Simulation summary

Within r2SCAN+rVV10, Al$_{0.67}$Sc$_{0.33}$N in the NaCl (B1) structure containing 16.7% lutetium on the metal sites (fully relaxed Al$_{24}$Sc$_{16}$Lu$_8$N$_{48}$ supercell, one special quasi-random structure) is found to have a cell volume per cation of 20.50 Å3.
Within CCSD(T)//ωB97X-D3(BJ), the Ru(OH) + O⁻ channel of DEA to gaseous RuO(OH) (remark: not checked against measurements; some of this molecule's thresholds have a large triples correction; a ground state's spin is unsure) is found to have a thermochemical reaction threshold ΔE(0 K) of 4.15 eV.
Within scalar-relativistic MP2, an isolated pair of neutral Ru and Pd atoms (lowest electronic state found, relative to the separate atoms) (remark: not checked against measurements) is found to have a potential energy of interaction with the atoms 0.9 Å apart of 325.5 eV, a potential energy of interaction with the atoms 1 Å apart of 195.4 eV, a potential energy of interaction with the atoms 1.1 Å apart of 119.5 eV, a potential energy of interaction with the atoms 1.2 Å apart of 73.35 eV, a potential energy of interaction with the atoms 1.3 Å apart of 44.80 eV and a potential energy of interaction with the atoms 1.4 Å apart of 26.98 eV.
Within optB88-vdW//rev-vdW-DF2, the reaction CO* → C* + O* on Ni/Si-terminated NiSi(010) (axes b < a < c) (remark: the same calculation in rev-vdW-DF2 missed its lab check) is found to have an activation barrier relative to the adsorbed reactant of 1.17 eV and an E$_{TS}$ relative to the gas-phase reactant of -0.03 eV.
Cu single atom + 2 V_S (adjacent, both top layer) in free-standing 1H-MoS$_2$ monolayer (adsorbed from below) was studied in r2SCAN+rVV10, where its Bader charge of Cu equals 0.58 e, its atomic moment of copper by Hirshfeld analysis equals 0.03 Bohr magnetons, its spin moment of the whole cell (N↑ − N↓) equals 1 Bohr magnetons, its minimum Cu–S separation equals 2.22 Å and its minimum Cu–Mo separation equals 2.66 Å.
Within LAK ΔSCF on r2SCAN geometries, an O atom (neighbours Ga at 1.84 Å (which has 4 O), In at 2.11 Å (5 O), In at 2.12 Å (4 O); 2.98 Å from the defect) at an O vacancy (charge +2; the missing O was bonded to 2 In and 2 Zn; nearest metals Zn at 2.3 Å, In at 2.5 Å, Zn at 3.1 Å, Ga at 3.3 Å and In at 3.3 Å) in amorphous InGaZnO4 of low density (5.24 g/cm³) (remark: not checked against measurements; a learned potential made the glass; without the cell's charged background, about 0.2 eV higher per unit of positive charge) is found to have an O 1s chemical shift in binding energy, referenced to the average of all O sites in the defect-free film of 0.78 eV.
Within HSE06-D3//r2SCAN+rVV10, HfCp(NMe2)3 adsorbed on a free monolayer of h-BN (not dissociated, surface concentration 0.74E14 cm-2) (remark: not checked against measurements) is found to have an adsorption energy (negative if bound) of -0.73 eV.
the indium–thallium neutral-atom pair in isolation (lowest-energy state found, separate α and β spatial orbitals) was studied in scalar-relativistic r2SCAN, where its spin-squared expectation value ⟨S²⟩ at 0.4 Å equals 2.01, its spin-squared expectation value ⟨S²⟩ at 0.45 Å equals 0.00, its spin-squared expectation value ⟨S²⟩ at 0.5 Å equals 0.00, its spin-squared expectation value ⟨S²⟩ at 0.6 Å equals 2.01, its spin-squared expectation value ⟨S²⟩ at 0.7 Å equals 0.00 and its spin-squared expectation value ⟨S²⟩ at 0.8 Å equals 0.00.
The reaction Mo(NMe2)4 → C8H23MoN4* + H* (by C-H scission; Mo(NMe2)4 = tetrakis(dimethylamido)molybdenum) on clean W(110) surface (A = 1.13 nm², P = 10 Pa) was studied in transition-state theory on optB88-vdW//r2SCAN+rVV10 (remark: r2SCAN+rVV10 missed its lab check on sticking probabilities; a lower, reacted state exists; other bonds change too; the adsorbed molecule has a nearly broken bond; with estimated vibrations), where its lg(r$_{net}$ / s⁻¹) per site, competing pathways excluded, T = 150 °C equals 4.2, its lg(r$_{net}$ / s⁻¹) per site, competing pathways excluded, T = 250 °C equals 4.1, its lg(r$_{net}$ / s⁻¹) per site, competing pathways excluded, T = 350 °C equals 4.1 and its lg(r$_{net}$ / s⁻¹) per site, competing pathways excluded, T = 450 °C equals 4.1.
a freestanding (111)-oriented cubic fluorite CeO$_2$ (Fm-3m) film 5 cation layers thick (double-sided H$_2$O adsorption, 1 per side per 51 Å² cell) was studied in r2SCAN+rVV10 (remark: not checked against measurements; sensitive to the arrangement of H; the k-mesh can miss a band edge), where its energy from the valence band maximum to the vacuum level (average of both surfaces) equals 6.66 eV, its electron affinity averaged over both surfaces equals 4.53 eV and its calculated energy gap (counting any surface states) equals 2.13 eV.
Within r2SCAN+rVV10, the reaction O-H* + MoOF4 → O-MoOF3* + HF at a full inhibitor layer of (dimethylamino)trimethylsilane (bound by SiMe3(NMe2) + H* → SiC3H9* + C2H7N; 2.7 per nm²), less one molecule per cell, on amorphous Al2O3 with 7.2 OH per nm² (1.11 nm² cell) (remark: not checked against measurements; one patch of a glass that a learned potential made; the slab has a lower form) is found to have a transition-state energy relative to the separated reactants of -0.76 eV, a transition-state energy relative to the adsorbed state of 0.73 eV, a transition-state energy difference between the inhibited and uninhibited surfaces (inhibited − uninhibited, each at its best site) of 0.57 eV, an energy of the adsorbed products relative to the separated reactants of -2.00 eV and a ΔE, separated reactants → separated products of -0.91 eV.
Within transition-state theory on RPBE//r2SCAN+rVV10, the reaction AsH3(g) → AsH2* + H* (dissociative adsorption) at the two atoms of one dimer (bare Si and bare Si) on clean Si$_{0.25}$Ge$_{0.75}$(001)-(2×1), coherently strained to the Si lattice constant (−3.0%) (surface supercell of 2.36 nm²) (remark: r2SCAN+rVV10 missed its lab check on barriers; one random arrangement of the alloy) is found to have a log10 of the rate in s⁻¹ per unoccupied site for gas-phase reactant at 1 Torr crossing the barrier at 300 °C of -0.2, a log10 of the rate in s⁻¹ per unoccupied site for gas-phase reactant at 1 Torr crossing the barrier at 400 °C of 0.2, a log10 of the rate in s⁻¹ per unoccupied site for gas-phase reactant at 1 Torr crossing the barrier at 500 °C of 0.5, a log₁₀ of the first-order rate constant for reaction from the adsorbed state, in s⁻¹, at 300 °C of 8.4, a log₁₀ of the first-order rate constant for reaction from the adsorbed state, in s⁻¹, at 400 °C of 9.0 and a log₁₀ of the first-order rate constant for reaction from the adsorbed state, in s⁻¹, at 500 °C of 9.5.
La-doped m-ZrO$_2$ (P21/c, 6.25% cation substitution, 1.56% of O sites vacant for charge compensation, dopants filling successive cation planes normal to the polar-phase c axis) (Zr$_{30}$La$_2$O$_{63}$ supercell, cell shape and volume relaxed to zero stress) was studied in r2SCAN+rVV10 (remark: not checked against measurements), where its energy referenced to the polar Pca21 structure equals -6.0 meV per formula unit.
Within HSE06 on r2SCAN geometries, a Zn atom (bonded to 5 O; 3.06 Å from the defect) at interstitial H (charge -1; as H on metal; nearest metals Zn at 1.7 Å, Ga at 1.9 Å, Ga at 2.5 Å, Ga at 2.8 Å and Zn at 3.1 Å) in amorphous InGaZnO_x (In/Ga/Zn molar ratio 1/2/1) (remark: such values missed their lab check; a learned potential made the glass; usually not the lowest form at this charge; includes a lasting rearrangement of the glass) is found to have a ⁶⁷Zn NQCC (C_Q) of -19.1 MHz.
Within r²SCAN, Pb at the Σ5 (210)[001] symmetric tilt grain boundary in fcc Cu (substituting on the most open Cu site, one solute atom per 0.86 nm²) (remark: this method missed its lab check) is found to have a ΔE$_{seg}$ (bulk Cu substitutional reference, negative = exothermic segregation) of -1.19 eV.
Within r²SCAN, oxygen-site bromine ($\mathrm{Br_{O}}$) in baddeleyite-type hafnium oxide (O site in a shell of 3 Hf, mean radius 2.08 Å, charge states 0 and -1 with net moments of 1 μB and 0 μB respectively) (remark: one charge would lose its carrier to a band; such energies were too low in their lab check) is found to have a vertical photoionization energy for electron emission from charge state -1 of 0.49 eV.